First-principles data

Task: estimate the DD-RSH-CAM result for Er on B's site in cubic BAs (space group F-43m).
Answer: shortest Er–As bond length, q = +2 2.48 Å, off-center displacement of Er (charge state +2) 0.93 Å, shortest Er–As bond length, q = +1 2.51 Å, off-center displacement of Er (charge state +1) 0.90 Å, shortest Er–As bond length, q = 0 2.45 Å and off-center displacement of Er (charge state 0) 1.08 Å